We ran DFT-PBEsol on Li6CdGa5 (P3m1, #156) and found that its density is 4.536 g/cm³, its lattice constant a is 4.419 Å, its lattice constant c is 10.88 Å and its mean distance from the Ga site to its first shell of neighbours is 2.841 Å.

We ran DFT-PBEsol on BaLaBiH8 (C2) and found that its density is 5.452 g/cm³, its mean distance to the nearest neighbour is 2.278 Å, its lattice constant a is 6.851 Å, its lattice constant b is 10.70 Å, its lattice constant c is 4.188 Å and its β of the conventional cell is 101.9 °.

We ran PBE+D3(BJ) on PVSe4 (P-6m2, #187) and found that its density is 5.529 g/cm³, its mean distance to the nearest neighbour is 2.515 Å, its lattice constant a is 3.285 Å, its lattice constant c is 12.78 Å and its mean distance from the P site to its 6 nearest neighbours is 2.549 Å.

We ran DFT-PBEsol on L12 TiPt3 (Pm-3m) (-0.5% biaxial strain in the (110) plane) and found that its density is 17.85 g/cm³, its mean distance to the nearest neighbour is 2.743 Å, its shortest distance from Ti to its first shell of neighbours is 2.743 Å, its longest distance from Ti to its first shell of neighbours is 2.768 Å and its strain normal to the (110) plane is 0.400 %.